Calculated properties

[r²SCAN+rVV10] Gd2Cl3 (C2/m): bulk over shear modulus = 1.73, longitudinal sound speed = 3.36 km/s, transverse sound speed = 1.92 km/s, mean sound speed = 2.13 km/s, Debye temperature = 213 K, minimum lattice thermal conductivity = 0.45 W/(m K)
[r²SCAN+U] ZnMnP2O7 (P-1, No. 2): distance to the next valence band of its spin = 0.07 eV
[r2SCAN] maleevite (BaSi2B2O8): mean Bader basin volume (Ba) = 24.5 Å³, mean Bader basin volume (Si) = 2.7 Å³, mean Bader basin volume (B) = 1.1 Å³, mean Bader basin volume (O) = 14.9 Å³
[r²SCAN+U] CsMg4Mn6O15 (Im-3m, No. 229): log moment slope with log volume = 0.32, hydrostatic bulk modulus = 130 GPa
[r2SCAN] Sc2TiInC (P4/mmm, No. 123): states at the Fermi level = 0.42 per eV per atom
[r2SCAN] Cu12Zn3Si (P4/mmm): plasma frequency = 7.39 eV, rms Fermi velocity = 9.31 ×10⁵ m/s, resistivity times mean free path = 8.68 ×10⁻¹⁶ Ω m², lowest plasma frequency = 7.06 eV, highest plasma frequency = 7.55 eV, resistivity times mean free path along best axis = 8.30 ×10⁻¹⁶ Ω m²
[r2SCAN] Ca2NiPt4Sb3 (P-4m2, No. 115): states at the Fermi level = 0.48 per eV per atom
[r²SCAN shifted to the HSE06 gap with spin–orbit coupling] Sr2NpO5(OH) (P1): onset of direct absorption at 1 per μm = 2.79 eV, calculated onset above band gap = 0.04 eV, onset of direct absorption at 10 per μm = 4.03 eV, direct absorption at 589 nm = 0.00 per μm, efficiency of an ideal solar cell 0.5 μm thick by direct absorption = 6.3 %
[r2SCAN] LaAg9Zn3 (C2/m, No. 12): unscreened plasma energy of free electrons = 5.01 eV, least unscreened plasma energy over polarisations = 4.74 eV, lowest plasmon = 7.91 eV, plasmonic quality −ε1/ε2 at 633 nm = 1.4, sunlight absorbed by an opaque piece = 25 %, daylight through a 10 nm film = 35 %
[r2SCAN] Sc2Co3Al9 (Cmcm, No. 63): electrons per atom (filled shells, Sc 3d) = 2.0, band centre from the Fermi level (filled shells, Sc 3d) = -1.85 eV, electrons per atom (filled shells, Co 3d) = 8.1, band centre from the Fermi level (filled shells, Co 3d) = -1.59 eV, electrons per atom (filled shells, Al 3p) = 2.3, band centre from the Fermi level (filled shells, Al 3p) = -3.53 eV
[r2SCAN] Nb10Si7 (P-31m, No. 162): shear modulus = 115 GPa, Young's modulus = 288 GPa, Poisson ratio = 0.26, density = 6.88 g/cm³, hydrostatic bulk modulus = 198 GPa, universal anisotropy index = 0.18
[r2SCAN] PtGeBi (P2_13, No. 198): permittivity at 633 nm (ε1) = -2.6, permittivity at 633 nm (ε2) = 28
[r²SCAN+rVV10] Na2LiGdBr6 (R3): formation energy = -1.89 eV per atom
[r²SCAN with spin–orbit coupling] V5S4 (I4/m, No. 87): magnetic anisotropy constant = -0.082 MJ/m³, magnetic anisotropy energy = -0.014 meV per magnetic atom
[r2SCAN] Hf4VBi2 (I4/mcm, No. 140): absorption of a small sphere in water (400 to 700 nm) = 11 μm²/μm³, absorption of a small sphere in water (700 to 1350 nm) = 3.4 μm²/μm³
[r2SCAN] Zn2InGa8 (Cm, No. 8): quadrupole coupling size (In) = 169 MHz, highest NQR line (In) = 27.8 MHz
[r²SCAN+U] Rb2Co(SO4)2·6H2O Tutton's salt: mean Bader charge (Rb) = 0.91 e, mean Bader charge (Co) = 1.48 e, mean Bader charge (H) = 0.64 e, mean Bader charge (S) = 4.06 e, mean Bader charge (O) = -1.36 e
[r²SCAN+U] MgNi2F6 (P-31m, No. 162): largest spin moment within a sphere = 1.75 μB
[r2SCAN] MgPtAuIn (F-43m, No. 216): electrons per atom (filled shells, Pt 5d) = 9.3, band centre from the Fermi level (filled shells, Pt 5d) = -3.17 eV, electrons per atom (filled shells, Au 5d) = 9.7, band centre from the Fermi level (filled shells, Au 5d) = -5.26 eV, electrons per atom (filled shells, In 5s) = 1.3, band centre from the Fermi level (filled shells, In 5s) = -6.70 eV
[r2SCAN] Pd6Si (Cmcm): resistivity times mean free path along worst axis = 22.1 ×10⁻¹⁶ Ω m²
[r2SCAN] LiCaGaN2 (P2_1/c, No. 14): distance to the next valence band = 0.00 eV
[r2SCAN] TbNi4P2 (P42/mnm): colour CIELAB (L*) = 75, colour CIELAB (a*) = 3, colour CIELAB (b*) = 8, colour CIELAB (C*) = 9
[r²SCAN shifted to the HSE06 gap] Ca2BiTaO6 (R-3, No. 148): onset of direct absorption at 1 per μm = 3.69 eV, calculated onset above band gap = 0.26 eV, onset of direct absorption at 10 per μm = 3.93 eV, direct absorption at 589 nm = 0.00 per μm, efficiency of an ideal solar cell 0.5 μm thick by direct absorption = 0.9 %
[r²SCAN+rVV10] Y2HfS5 (Cmcm, No. 63): distance to the next valence band = 0.56 eV